First-principles data

According to r²SCAN+rVV10//rev-vdW-DF2, the O-transfer step from adsorbed CH3C(CH)O to the Mo(110) surface, CH3C(CH)O* → CH3CCH* + O* (remark: the same calculation in rev-vdW-DF2 missed its lab check) has an E_a from the adsorbed reactant of 0.10 eV.